a free pair of neutral fluorine and sodium atoms (lowest state found, E(AB) − E(A) − E(B)) was studied in scalar-relativistic CCSD(T) (remark: not checked against measurements), where its interatomic potential at 0.4 Å equals 504.7 eV, its interatomic potential at 0.45 Å equals 359.9 eV, its interatomic potential at 0.5 Å equals 261.3 eV, its interatomic potential at 0.6 Å equals 145.9 eV, its interatomic potential at 0.7 Å equals 88.34 eV and its interatomic potential at 0.8 Å equals 58.47 eV.
The point defect Si_i in β-silicon nitride (lowest-energy configuration for each charge state) was studied in DD-r²SCAN (remark: the spin is unsure; not checked against measurements), where its Ω_rel at q = 0 equals 5.3 Å³, its dE_f/dε for biaxial strain in the (001) plane, tension positive, q = 0 equals -159 meV/%, its lowest slope of formation energy vs. tensile strain among defect orientations, uniaxial stress along [100], charge 0 equals -147 meV/% and its highest slope of formation energy vs. tensile strain among defect orientations, uniaxial stress along [100], charge 0 equals 57 meV/%.
Within HSE, P on Al's site in GaAl7N8 (Cm) (an ordered alloy, on the 4b site with 4 N neighbours at a mean 1.89 Å) (remark: the host's gap may be too narrow) is found to have a (2+/0) charge transition level above the VBM of 3.94 eV, a (2+/0) charge transition level below the CBM of 1.29 eV, a (0/2-) charge transition level above the VBM of 4.69 eV and a (0/2-) charge transition level below the CBM of 0.54 eV.
Within PBEsol on HSE06 geometries, the point defect Zn_Ga in wurtzite gallium nitride (No. 186) (charge 0, spin 1/2, about Cs symmetry, nucleus: N with 3 Ga at 1.94 to 1.95 Å and 1 Zn at 2.15 Å, with the most spin) is found to have a ¹⁴N isotropic hyperfine coupling constant of 6.89 MHz, an axial part b of the ¹⁴N hyperfine interaction (A∥ = a_iso + 2b) of 9.57 MHz, a ¹⁴N nuclear quadrupole coupling constant of 0.71 MHz and a Voronoi atomic spin population ρ of 0.202 electrons.
The point defect Co_Ti in titanium aluminum nitride (TiAlN2) (No. 141) (ordered phase of the alloy) was studied in r²SCAN (remark: not checked against measurements), where its E_sol(Co), μ_Co = E_bulk(Co), μ_Ti = E_bulk(Ti) equals 3.19 eV.
Within DD-r²SCAN, V_O-mediated Cl_O diffusion in sapphire (alumina) (path: the lowest for long-range travel within one plane, charge +1) (remark: a rival form or path lies close; not checked against measurements) is found to have a volume of migration, defined as +∂Em/∂p of 4.7 Å³, a biaxial strain sensitivity of the activation energy for migration, (001) plane, tension positive of -188 meV/%, a lowest (signed) strain coefficient of the migration energy among orientations, under uniaxial tension along [100] of -126 meV/% and a largest (most positive) strain coefficient of the migration energy among orientations, under uniaxial tension along [100] of -34 meV/%.
The reaction Cl* + Si2H6 → SiH3* + SiH3Cl on Cl-covered Si0.5Ge0.5(100)-(2×1) in which both atoms of every dimer carry one Cl each (1.22 nm² supercell) was studied in optB88-vdW//r²SCAN+rVV10 (remark: not checked against measurements; one random arrangement of the alloy), where its energy of the adsorbed products relative to the separated reactants equals -0.71 eV, its reaction energy from the separated reactants to the separated products equals -0.67 eV and its energy required to desorb the gaseous product equals 0.04 eV.
Within optB88-vdW//rev-vdW-DF2, the reaction Nb(CH3O)* → Nb* + CH3O* on Si-terminated NbSi2(10-12) (remark: the same calculation in rev-vdW-DF2 missed its lab check; the surface itself rearranges; a much lower path may exist; an earlier saddle may be higher) is found to have an activation energy (Ea) relative to the adsorbed reactant state of 1.19 eV.
The point defect Os_Ga in IGZO (No. 10) (chemically ordered cations, lowest-energy relaxed structure in each charge state) was studied in HSE (remark: the supercell may bias an open shell's anisotropy; not checked against measurements), where its Fermi level above EV at which the stable charge state changes between +3 and +2, for a hydrostatic volume change of -1.5% equals 0.974 eV, its Fermi level above EV at which the stable charge state changes between +3 and +2, for a hydrostatic volume change of +1.5% equals 1.157 eV, its (+3/+2) charge transition level above the VBM at -2% biaxial strain in the (001) plane equals 1.089 eV, its (+3/+2) charge transition level above the VBM at +2% biaxial strain in the (001) plane equals 1.065 eV, its CTL (+3/+2) referenced to the valence band edge at -1% strain, uniaxial loading along [100] equals 1.046 eV and its CTL (+3/+2) referenced to the valence band edge at +1% strain, uniaxial loading along [100] equals 1.083 eV.
SiHF2 on the Co/Si-terminated (100) surface of CoSi was studied in r²SCAN+rVV10//rev-vdW-DF2 (remark: the same calculation in rev-vdW-DF2 missed its lab check; the slab's lower magnetic state isn't used), where its reaction energy to form it from the gases HF, SiH4 and H2 equals -4.11 eV.
Within LAK with a full core hole on r²SCAN geometries, an O atom (of a hydroxyl; neighbours In at 2.21 Å (which has 6 O), In at 2.33 Å (6 O), In at 2.44 Å (5 O); H at 1.005 Å; 1.01 Å from the defect) at interstitial H (charge +1; as a hydroxyl; nearest metals In at 2.5 Å, In at 2.6 Å, In at 2.7 Å, In at 2.7 Å and In at 3.0 Å) in amorphous oxide with a metal composition of In:Ga:Zn = 5:1:3 (spectral broadening 1 eV, measured ZnO peak used as the energy calibration standard) (remark: not checked against measurements; a learned potential made the glass) is found to have an O K-edge XAS peak cross-section (1st of 2 peaks) of 0.93 Mb and a maximum cross-section σ_max of O K-edge absorption peak 2 of 2 of 1.43 Mb.
one Hf atom on free-standing graphene with a Stone-Wales defect was studied in RPBE on r²SCAN+rVV10 geometries (remark: the same calculation in r2SCAN+rVV10 missed its lab check), where its adsorption energy at the most stable site, relative to the isolated atom (positive = bound) equals 2.87 eV, its energy of the transition state for crossing the sheet, with the free atom as zero equals 0.47 eV, its energy at the global minimum site vs. adatom on the pristine sheet equals -1.98 eV and its saddle-point energy for permeation through the sheet, relative to an adatom on the pristine sheet equals 1.35 eV.
Within rev-vdW-DF2//r²SCAN+rVV10, the etch step NF3(g) → F (on 1 Ti) + NF2 (on 1 Ti), where the NF2 is held only through its F, with no bond from its N to the surface (NF3 breaking its N-F bond) on clean TiO2-terminated (001) surface of tetragonal SrTiO3 (1.21 nm² surface cell) (remark: not checked against measurements; a far lower form of the product probably exists; its electronic state is in doubt) is found to have a reverse barrier of 0.99 eV.
the fragmentation of gaseous CoF2Cl⁺ to CoFCl⁺ and a neutral F atom was studied in ωB97M-V//ωB97X-D3(BJ) (remark: not checked against measurements; a ground state's spin is unsure), where its dissociation energy at 0 K equals 1.86 eV.
the transition state in the aqueous cleavage of the Si-N bond of Si(NH2)-NH at a corner of the cage Si4(NH)6, whose other corners bear H (a cluster model of silicon nitride) by H3PO4 (3 further explicit waters, etchant at 1 mol/L, direct path with no adduct; at this point: Si-O forms and Si-N breaks) was studied in ωB97M-V/SMD//B3LYP-D4, where its Wiberg index of the scissile Si–N bond to the leaving group equals 0.52, its IAO charge on the central Si atom equals 1.72 e, its leaving N atom charge (IAO) equals -0.94 e and its Wiberg bond index (WBI) for the incipient Si–O bond equals 0.15.
Within ωB97M-V//ωB97X-D3(BJ), the gas-phase dissociation GaHCl2 → GaHCl + Cl (remark: not checked against measurements) is found to have a ΔE_diss(0 K) of 4.33 eV.
Within r²SCAN-D4//ωB97X-D3(BJ), the gas-phase dissociative ionization e⁻ + In(EtCp)Me2 → In(EtCp)Me⁺ + CH3 + 2 e⁻ (remark: not checked against measurements) is found to have an Eth (thermochemical, 0 K) of 8.07 eV.
the hydrolytic cleavage of the Si–Br bond in SiH3-Br in liquid water (pure water, 3 explicit water molecules added, via the associative pathway) was studied in DLPNO-CCSD(T)/CBS//B3LYP-D4 plus ωB97M-V/SMD solvation (remark: this method missed its lab check), where its complexation free energy at 25 °C (reactant complex minus separated reactants) equals 22.9 kJ mol⁻¹, its free energy of the adduct intermediate relative to the isolated reactants at 25 °C equals 10.9 kJ mol⁻¹, its ΔG_TS2 (Si-Br breaking + H transfer, T = 25 °C, relative to the free reactants) equals 21.7 kJ mol⁻¹ and its ΔG of the product complex vs. separated reactants (25 °C) equals -14.9 kJ mol⁻¹.
Within optB88-vdW//rev-vdW-DF2, Al(C2H5)2F on Al-terminated γ-TiAl(110) (remark: the same calculation in rev-vdW-DF2 missed its lab check on binding energies) is found to have an adsorption free energy in the harmonic approximation at 200 °C and 10 Pa of -0.16 eV, an adsorption free energy in the harmonic approximation at 300 °C and 10 Pa of 0.13 eV and an adsorption free energy in the harmonic approximation at 400 °C and 10 Pa of 0.42 eV.
An In atom (bonded to 5 O; 3.72 Å from the defect) at an O vacancy (charge +2; the missing O was bonded to 1 In and 2 Zn; nearest metals In at 2.4 Å, Zn at 2.4 Å, Zn at 2.7 Å, In at 3.6 Å and In at 3.7 Å) in amorphous In-Zn oxide (In:Zn = 5:1) was studied in r²SCAN (remark: such values missed their lab check, which had only other elements; a learned potential made the glass), where its C_Q (e²qQ/h) of ¹¹⁵In equals 228 MHz and its EFG tensor asymmetry equals 0.43.
Within ωB97M-V/SMD//B3LYP-D4 with no outer waters, the aqueous conversion of [LaF3(OH)(H2O)3]⁻ (distorted capped trigonal prismatic, singlet) to [LaF3(OH)(H2O)]⁻ (trigonal bipyramidal, singlet) (water gained or lost referenced to the liquid) (remark: not checked against measurements) is found to have a standard free energy change ΔG° at 25 °C of -17.2 kJ mol⁻¹.
A Zn atom (bonded to 4 O; 2.68 Å from the defect) at interstitial H (charge +1; as a hydroxyl; nearest metals Zn at 2.3 Å, Zn at 2.4 Å, Zn at 2.5 Å, Zn at 2.7 Å and Zn at 2.7 Å) in amorphous gallium zinc oxide with an atomic Ga:Zn ratio of 1:5 was studied in LAK on r²SCAN geometries (remark: such values missed their lab check; a learned potential made the glass; includes a lasting rearrangement of the glass), where its C_Q(⁶⁷Zn) equals 30.4 MHz.
Within r²SCAN-D4//ωB97X-D3(BJ), electron-impact dissociative attachment of WSCl gas forming WCl and S⁻ (remark: not checked against measurements) is found to have an Eth (thermochemical, 0 K) of 3.53 eV.
P on As's site in free-standing monolayer arsenene (buckled honeycomb) was studied in rev-vdW-DF2, where its stable charge state at midgap Fermi level equals 0.00 e.
Within RPBE, regular hafnium-oxygen bond near the interface of amorphous HfO2 on amorphous In2O3 (2.0 Å into the amorphous HfO2 from interface 1, total charge 0, reaction: among the atoms of Hf-O + HF, a step that breaks O-H and forms O-H) (remark: one path at one site in one model; a more direct path may be much lower; not checked against measurements) is found to have an ETS relative to neutral site + HF(g) of 0.76 eV.
Within optB88-vdW//r²SCAN+rVV10, dichlorobis(cyclopentadienyl)hafnium adsorbed on amorphous WO3 with 4.1 OH per nm² (a model of tungsten's native oxide) (1.46 nm² cell) (remark: not checked against measurements; one patch of a glass that a learned potential made) is found to have a molecular adsorption energy, E(surface + molecule) − E(surface) − E(molecule) of -1.16 eV.
An O atom (bonded to 1 Ga and 2 Zn; 3.74 Å from the defect) at interstitial H (charge +1; as a hydroxyl; nearest metals Ga at 2.5 Å, Zn at 2.5 Å, Zn at 2.6 Å, Zn at 2.7 Å and In at 2.8 Å) in amorphous oxide with a metal composition of In:Ga:Zn = 1:1:4 was studied in LAK on r²SCAN geometries (remark: such values missed their lab check; a learned potential made the glass), where its ¹⁷O NMR quadrupolar coupling parameter C_Q equals 4.73 MHz.
the surface reaction SiCl2(a) → SiCl(a) + Cl(a) on the Si termination of hexagonal MoSi2(10-11) was studied in harmonic transition-state theory on RPBE//rev-vdW-DF2 (remark: the saddle has no imaginary mode on a rigid slab; the surface itself rearranges), where its log10(kf/s⁻¹) at 200 °C equals 6.6, its log10(kf/s⁻¹) at 300 °C equals 7.6, its log10(kf/s⁻¹) at 400 °C equals 8.2, its log10 of the backward rate constant in site⁻¹ s⁻¹ at 300 °C and unit coverages equals 4.6 and its log10 of the reaction probability per incident gas molecule at 300 °C equals 0.0.
Within ωB97M-V//ωB97X-D3(BJ), the gas-phase protolysis IrCp(CO)2 + N2H4 → Ir(NH2NH)(CO)2 + CpH (remark: this method missed its lab check on activation energies) is found to have a H(TS) − H(separated reactants) at 298 K on the singlet (S = 0) surface of 116.1 kJ mol⁻¹.
The reaction Sn (second layer) + Si (top layer) → Sn (top layer) + Si (second layer) (direct exchange between the top two layers; the two bonded atoms swap places directly, with no adatom or vacancy to help) on hydrogen-covered silicon (001)-2×1 surface with its in-plane lattice parameter changed by +3.0% (2.51 nm² surface cell) was studied in transition-state theory on HSE06-D3(BJ)//r²SCAN+rVV10 (remark: not checked against measurements), where its log10 of the rate constant in s⁻¹ at 400 °C equals -9.0, its log10 of the rate constant in s⁻¹ at 600 °C equals -3.7, its log10 of the rate constant in s⁻¹ at 800 °C equals -0.4 and its log10 of the rate constant in s⁻¹ at 1000 °C equals 1.9.
Within GGA-PBEsol, aluminum nitride (No. 186) (wurtzite, uniaxial strain perpendicular to the (11-20) plane, in-plane lattice parameters fixed) is found to have a σ_true (tension, ε = 1.2%) of 4.43 GPa, a σ_true (tension, ε = 3%) of 10.6 GPa, a σ_true (tension, ε = 6%) of 19.8 GPa, a σ_true (tension, ε = 9%) of 27.6 GPa, a σ_true (tension, ε = 12%) of 34.1 GPa and a σ_true (tension, ε = 15%) of 39.3 GPa.
wz-AlN with Zr and compensating vacancies on 6.25% and 2.08% of the cation lattice sites, respectively ((0001) film, -2% biaxial strain, one Al44Zr3N48 SQS) was studied in r²SCAN+rVV10, where its cell volume per cation equals 20.72 Å³, its c/a ratio equals 1.628, its mean wurtzite internal parameter u equals 0.3808 and its σin-plane, mean (+ tensile, − compressive) equals -9.3 GPa.